r2SCAN run on amorphous InGaZnO4 with a low mass density of 5.24 g cm⁻³, O atom (bonded to 2 Ga and 1 Zn; 3.11 Å from the defect) at an O vacancy holding one H (charge +1; as H on metal; the missing O was bonded to 2 In, 1 Ga and 1 Zn; nearest metals Ga at 1.8 Å, Zn at 2.0 Å, In at 2.5 Å, In at 3.1 Å and In at 3.7 Å) (remark: not checked against measurements; a learned potential made the glass; without the cell's charged background, about 0.2 eV higher per unit of positive charge; with the core hole its sign may differ) finished: initial-state O 1s binding energy relative to the average for oxygen in the defect-free film = -0.20 eV, initial-state O 1s core-level shift (CLS) from the same atom's binding energy in the pristine structure = -0.37 eV